DFT-PBEsol predicts that Ar randomly substituted for Si in orthorhombic titanium disilicide (TiSi2) (Fddd, #70) (2.9 per 100 lattice sites, or 4% of the Si sites) has a shortest Ar–Ar distance of 2.61 Å, a d_min(Ar–Ti) of 2.38 Å, a d_min(Ar–Si) of 2.69 Å, a shortest Ti–Ti distance of 3.02 Å, a d_min(Ti–Si) of 2.46 Å and a shortest Si–Si distance of 2.36 Å.
DFT-r2SCAN predicts that the magnesium–titanium complex (Mg_Si–Ti_Si) in beta-silicon nitride (P63/m, #176) (in its lowest form at each charge) (remark: not checked against measurements) has a defect relaxation volume for q = 0 of 13.7 Å³, a slope of the defect formation energy versus biaxial strain in the (001) plane (tensile positive) for charge state 0 of -505 meV/%, a minimum ∂E_form/∂ε over orientations, uniaxial tension along [100] with lateral relaxation, charge state 0 of -246 meV/% and a highest slope of formation energy vs. tensile strain among defect orientations, uniaxial stress along [100], charge 0 of -91 meV/%.
DFT-r2SCAN predicts that a beryllium atom occupying a ruthenium lattice site in cubic ruthenium monosilicide (RuSi) (Pm-3m, #221) has a Be Bader charge of 1.54 e, a Be site moment, m(Be) of 0 μB, a V_rel of -2.0 Å³, a minimum Be-Si distance of 2.49 Å and a minimum Be-Ru distance of 2.86 Å.
r2SCAN on HSE06 geometries gives the tin–copper complex (Sn_Hf–Cu_i) in monoclinic hafnium dioxide (charge 0, spin 1/2, about C1 symmetry, nucleus: Hf with 7 O at 2.02 to 2.26 Å, 3.91 Å from the atom with the most spin) (remark: this charge is never the stable one) a N↑ − N↓ in the atom's Voronoi cell of 0.013 electrons.
optB88-vdW//rev-vdW-DF2 predicts that the reaction Al(N(CH3)2)3* → Al(N(CH3)2)2* + N(CH3)2* on Al-terminated RuAl(100) precovered with 2.5 (Cp) per nm² (1.61 nm² cell) (remark: the same calculation in rev-vdW-DF2 missed its lab check on clean surfaces' barriers; any barrier to entering the layer is left out) has a transition-state energy relative to the gas-phase reactant of -0.29 eV.
RPBE ΔSCF on r2SCAN+rVV10 geometries predicts that an N atom (in H3N2; bonded to 2 H and N, and to Cu of the surface) of the adsorbed product of the step N2H4 → NHNH2* + H* (N2H4 dissociates at a bond to H) on bare Cu(100) (coverage 0.99 per nm²) (remark: not checked against measurements; the product may have lower forms) has an E_B(N 1s) + Φ(adsorbate-free surface) − E_B(N 1s, N bonded to 2 H and N in N2H4 gas) of -1.21 eV.
DFT-r2SCAN predicts that an O atom (bonded to 3 Ga; 2.82 Å from the defect) at an O vacancy (charge 0; the missing O was bonded to 3 Ga; nearest metals Ga at 1.5 Å, Ga at 1.7 Å, Ga at 2.4 Å, Ga at 3.1 Å and Ga at 3.4 Å) in amorphous oxide of Ga and Zn in the atomic ratio 5:1 (remark: not checked against measurements; a learned potential made the glass; with the core hole its sign may differ) has an initial-state ΔBE(O 1s) vs. the O mean in the defect-free film of 0.75 eV and an O 1s binding energy shift without final-state effects, relative to the same atom in the absence of the defect of 0.24 eV.
r2SCAN ΔSCF predicts that a Ga atom (with a share of the trapped electrons; neighbours O at 1.95, 1.97 and 1.98 Å; nearest metal Ga at 2.47 Å; 2.58 Å from the defect) at interstitial H (charge -1; as a hydroxyl; nearest metals Ga at 2.4 Å, Ga at 2.4 Å, Ga at 2.6 Å, Ga at 2.6 Å and Ga at 2.6 Å) in Ga2O3 with an amorphous structure (remark: not checked against measurements; a learned potential made the glass; metals trap two of the electrons; includes a lasting rearrangement of the glass; without the cell's charged background, about 0.2 eV higher per unit of positive charge) has a Ga 2p BE shift vs. mean Ga BE of the defect-free film of -0.44 eV.
LAK with a full core hole on r2SCAN geometries predicts that an O atom (neighbours Ga at 1.86 Å (which has 4 O), Ga at 1.87 Å (5 O), Ga at 2.09 Å (5 O)) in amorphous oxide of In and Ga in the atomic ratio 1:5 (defect-free, quenched sample 3, 1 eV broadening, energy scale calibrated to ZnO's measured peak) (remark: such values missed their lab check; a learned potential made the glass) has an O K-edge XANES onset energy at σ = 0.25 Mb of 532.61 eV, a center of mass of the O K-edge XAS spectrum between 528 and 548 eV of 538.80 eV, an oxygen K-edge absorption peak energy (1st of 3 peaks) of 534.3 eV, a position of the 2nd of 3 oxygen K-edge absorption peaks of 539.8 eV and an O K-edge photoabsorption peak location (no. 3 of 3) of 543.9 eV.
r2SCAN+rVV10 predicts that rutile TiO2 with 4 interstitial H and 1 Ti vacancy in 16 formula units (lowest arrangement found, stress-free, space group P1) (remark: not checked against measurements; the rutile cell can't hold a distortion that may lower it) has an avg. bond distance for Ti of 1.950 Å, a minimum Ti bond distance d_min of 1.777 Å, an ECN of Ti of 5.8, a largest deviation of Ti from its ideal lattice site of 0.17 Å, a largest deviation of O from its ideal lattice site of 0.15 Å and an avg. bond distance for H of 0.981 Å.
PBE0-D3(BJ)//ωB97X-D3(BJ) gives the reactant complex of the gas-phase ligand exchange TiH3Br + SiH4 → TiH4 + SiH3Br (singlet) (remark: not checked against measurements) a relative enthalpy at 298 K (vs. separated reactants) of -49.0 kJ mol⁻¹.
HSE06-D3(BJ)//r2SCAN+rVV10 gives the ligand transfer F* + AlCl(CH3)2 → Cl* + AlF(CH3)2, which hands Cl to a top Al atom (originally bonded to 5 F) on five-coordinate site of α-AlF3(01-12) (1.92 nm² cell) (remark: r2SCAN+rVV10 missed its lab check on barriers; a lower path may exist; no saddle was found; the ligand ends on another atom) a ΔE‡ relative to the adsorbed state of 2.25 eV.
RPBE gives B transport along the coincidence interface of Mo(110) with TiN(111), Ti-terminated (matched at 14:13 surface cells, rotated by 0.8°, TiN strained by 0.2% and -2.7%) (remark: the same calculation in r2SCAN missed its lab check; an idealized interface) a migration activation energy E_m of the B interstitial along [-111] of 2.12 eV and a migration activation energy E_m of the B interstitial along [1-12] of 2.12 eV.
PBEsol on rescaled r2SCAN geometries gives a self-supporting film (orientation (11-20), thickness 0.68 nm) of hexagonal ruthenium metal (Ru) (P63/mmc, #194) (5 atomic layers, with 5 N atoms/nm² adsorbed in an ordered layer on the top face) (remark: this method missed its lab check on elements' work functions) a work function Φ averaged over both faces of 4.82 eV.
HSE06//r2SCAN+rVV10 predicts that the reaction H(surface) + HCl(g) → Cl(surface) + H2(g) on Ge(110):H, one H on each top Ge atom, after substituting Cl for 2.2 H per nm² (1.36 nm² cell) (remark: r2SCAN+rVV10 missed its lab check on metals) has an avg. reaction energy, zero to current coverage of -0.50 eV and an average reaction energy from 0.7 per nm² to this coverage of -0.49 eV.
RPBE on rescaled r2SCAN geometries gives a fluorine interstitial in hexagonal zirconium diboride (ZrB2) (P6/mmm, #191) (under 1 bar each of HF and H2, if no compound forms) (remark: not checked against measurements) a log₁₀ solubility of F (F/host atomic ratio) at 100 °C of -85.1, a log₁₀ solubility of F (F/host atomic ratio) at 400 °C of -49.5 and a log₁₀ solubility of F (F/host atomic ratio) at 800 °C of -32.9.